First-principles data

Crystal	Theory	Remark	Result
H interstitial defect in a low-density amorphous InGaZnO4 network (5.24 g cm⁻³)	HISS	a learned potential made the glass; not checked against measurements; in r2SCAN it would probably ionise first at some sites; a larger cell would probably lower r2SCAN's barrier at some sites	standard deviation over sites of the lowest single-hop barrier, charge -1, from H on metal to a hydroxyl 0.49 eV
interstitial H in amorphous In-Ga-Zn oxide (In:Ga:Zn = 1:1:2)	HSE06 (relaxed in HSE06)	a learned potential made the glass; not checked against measurements; in r2SCAN it would probably ionise first at some sites	SD over sites of the lowest one-hop barrier, H moving among the metal atoms, q = -1 0.32 eV